At the scalar-relativistic r²SCAN level, a pair of neutral Ag and In atoms in vacuum (lowest electronic state found, classical scattering by the repulsive part of the potential, In striking Ag at rest, by laboratory energy) (remark: not checked against measurements) shows a nuclear stopping cross section (at 206 eV) of 555 eV Å², a nuclear stopping cross section (at 619 eV) of 1080 eV Å², a nuclear stopping cross section (at 2064 eV) of 2000 eV Å² and a nuclear stopping cross section (at 6193 eV) of 3290 eV Å².
At the scalar-relativistic r²SCAN level, a pair of neutral He and Sn atoms in vacuum (lowest electronic state found, classical scattering by the repulsive part of the potential, Sn striking He at rest, by laboratory energy) (remark: not checked against measurements) shows a nuclear stopping cross section (at 3066 eV) of 345 eV Å², a nuclear stopping cross section (at 9197 eV) of 508 eV Å², a nuclear stopping cross section (at 30658 eV) of 692 eV Å² and a nuclear stopping cross section (at 91975 eV) of 768 eV Å².
At the scalar-relativistic r²SCAN level, a pair of neutral Ge and Xe atoms in vacuum (lowest electronic state found, classical scattering by the repulsive part of the potential, Ge striking Xe at rest, by laboratory energy) (remark: not checked against measurements) shows a nuclear stopping cross section (at 155 eV) of 361 eV Å², a nuclear stopping cross section (at 466 eV) of 661 eV Å², a nuclear stopping cross section (at 1553 eV) of 1220 eV Å² and a nuclear stopping cross section (at 4660 eV) of 1900 eV Å².
At the scalar-relativistic r²SCAN level, an isolated pair of neutral Al and W atoms (lowest electronic state found, classical scattering by the repulsive part of the potential, Al striking W at rest, by laboratory energy) (remark: not checked against measurements) shows a nuclear stopping cross section (at 115 eV) of 99.7 eV Å², a nuclear stopping cross section (at 344 eV) of 181 eV Å², a nuclear stopping cross section (at 1147 eV) of 308 eV Å² and a nuclear stopping cross section (at 3440 eV) of 468 eV Å².
At the scalar-relativistic r²SCAN level, an isolated pair of neutral Ca and Au atoms (lowest electronic state found, classical scattering by the repulsive part of the potential, Au striking Ca at rest, by laboratory energy) (remark: not checked against measurements) shows a nuclear stopping cross section (at 591 eV) of 729 eV Å², a nuclear stopping cross section (at 1774 eV) of 1380 eV Å², a nuclear stopping cross section (at 5915 eV) of 2560 eV Å² and a nuclear stopping cross section (at 17744 eV) of 4050 eV Å².
According to scalar-relativistic r²SCAN, a pair of neutral Li and Tc atoms in vacuum (lowest electronic state found, classical scattering by the repulsive part of the potential, Li striking Tc at rest, by laboratory energy) (remark: not checked against measurements) has a nuclear stopping cross section (at 107 eV) of 25.5 eV Å², a nuclear stopping cross section (at 321 eV) of 40.3 eV Å², a nuclear stopping cross section (at 1071 eV) of 58.6 eV Å² and a nuclear stopping cross section (at 3213 eV) of 67.4 eV Å².
According to scalar-relativistic r²SCAN, a pair of neutral Ar and Zr atoms in vacuum (lowest electronic state found, classical scattering by the repulsive part of the potential, Ar striking Zr at rest, by laboratory energy) (remark: not checked against measurements) has a nuclear stopping cross section (at 144 eV) of 260 eV Å², a nuclear stopping cross section (at 431 eV) of 459 eV Å², a nuclear stopping cross section (at 1438 eV) of 753 eV Å² and a nuclear stopping cross section (at 4314 eV) of 1080 eV Å².
According to scalar-relativistic r²SCAN, a pair of neutral O and Zr atoms in vacuum (lowest electronic state found, classical scattering by the repulsive part of the potential, Zr striking O at rest, by laboratory energy) (remark: not checked against measurements) has a nuclear stopping cross section (at 670 eV) of 432 eV Å², a nuclear stopping cross section (at 2011 eV) of 810 eV Å², a nuclear stopping cross section (at 6702 eV) of 1340 eV Å² and a nuclear stopping cross section (at 20106 eV) of 1790 eV Å².
According to scalar-relativistic r²SCAN, a pair of neutral Be and Cs atoms in vacuum (lowest electronic state found, classical scattering by the repulsive part of the potential, Cs striking Be at rest, by laboratory energy) (remark: not checked against measurements) has a nuclear stopping cross section (at 1575 eV) of 547 eV Å², a nuclear stopping cross section (at 4724 eV) of 839 eV Å², a nuclear stopping cross section (at 15747 eV) of 1210 eV Å² and a nuclear stopping cross section (at 47242 eV) of 1470 eV Å².
At the scalar-relativistic r²SCAN level, a pair of neutral Mg and Ru atoms in vacuum (lowest electronic state found, classical scattering by the repulsive part of the potential, Ru striking Mg at rest, by laboratory energy) (remark: not checked against measurements) shows a nuclear stopping cross section (at 516 eV) of 569 eV Å², a nuclear stopping cross section (at 1548 eV) of 1010 eV Å², a nuclear stopping cross section (at 5158 eV) of 1650 eV Å² and a nuclear stopping cross section (at 15475 eV) of 2360 eV Å².
According to scalar-relativistic r²SCAN, a pair of neutral Zn and Se atoms in vacuum (lowest electronic state found, classical scattering by the repulsive part of the potential, Se striking Zn at rest, by laboratory energy) (remark: not checked against measurements) has a nuclear stopping cross section (at 221 eV) of 401 eV Å², a nuclear stopping cross section (at 662 eV) of 767 eV Å², a nuclear stopping cross section (at 2208 eV) of 1450 eV Å² and a nuclear stopping cross section (at 6624 eV) of 2230 eV Å².
At the scalar-relativistic r²SCAN level, an isolated pair of neutral Al and Mo atoms (lowest electronic state found, classical scattering by the repulsive part of the potential, Mo striking Al at rest, by laboratory energy) (remark: not checked against measurements) shows a nuclear stopping cross section (at 456 eV) of 583 eV Å², a nuclear stopping cross section (at 1367 eV) of 1030 eV Å², a nuclear stopping cross section (at 4556 eV) of 1640 eV Å² and a nuclear stopping cross section (at 13668 eV) of 2340 eV Å².